Formula; Symmetry; Theory; Remark; Formation energy [eV per atom]
Mn2NiSr; R3m; PET-OMat-S (machine-learned potential); not the ground state; 0.3